Computed values

An O atom (neighbours Ga at 1.82 Å (which has 4 O), Zn at 2.00 Å (4 O), In at 2.16 Å (5 O), In at 2.40 Å (6 O)) in amorphous In-Ga-Zn oxide (In:Ga:Zn = 2:1:2) (defect-free, quenched sample 7) was studied in LAK ΔSCF on r2SCAN geometries (remark: not checked against measurements; a learned potential made the glass), where its O 1s XPS binding energy shift vs. the mean over O atoms in the defect-free film equals 0.38 eV.

The O atom (of those within 4 Å) whose 1s level changes most at an O vacancy (charge +2) in amorphous multicomponent oxide with In, Ga and Zn cations in a mole ratio of 5:1:3 was studied in r2SCAN ΔSCF (remark: not checked against measurements; a learned potential made the glass; without the cell's charged background, about 0.2 eV higher per unit of positive charge; some sites aren't minima in HSE06; some sites include a lasting rearrangement of the glass), where its O 1s XPS binding-energy shift from the element's mean in the defect-free film (27-site average) equals 0.20 eV, its shift in O 1s core-electron binding energy (ΔCEBE) from the O average of the film without defects, minimum of 27 sites equals -0.75 eV, its O 1s core-level binding energy shift relative to the O average in the defect-free film (maximum over 27 sites) equals 1.04 eV, its average O 1s binding energy of the 6 sites bonded to 2 In and 2 Zn minus the average for O in the defect-free film equals 0.43 eV and its average O 1s binding energy of the 5 sites bonded to 3 In and 1 Zn minus the average for O in the defect-free film equals 0.38 eV.

Within r2SCAN ΔSCF, an O atom (neighbours Ga at 1.96 Å (which has 5 O), In at 2.11 Å (5 O), In at 2.19 Å (5 O); 2.8 Å from the defect) at an O vacancy holding one H (charge +1; as H on metal; the missing O was bonded to 2 In and 1 Ga; nearest metals Ga at 1.9 Å, In at 2.1 Å, In at 2.4 Å, Ga at 3.0 Å and In at 3.1 Å) in a-In-Ga-O (cation ratio In:Ga = 2:1) (remark: not checked against measurements; a learned potential made the glass; without the cell's charged background, about 0.2 eV higher per unit of positive charge) is found to have an O 1s XPS binding energy shift vs. the mean over O atoms in the defect-free film of -0.31 eV.

A N(O)-V(Al) pair in rhombohedral perovskite lanthanum aluminate (charge +2, atom: O with 1 N at 1.28 Å and 4 La at 2.67 to 3.00 Å, 1.3 Å from the defect) was studied in PBEsol ΔSCF on r2SCAN geometries (remark: such values missed their lab check; less sure, as charge may have moved towards the hole), where its O 1s BE shift vs. pristine crystal equals 3.36 eV.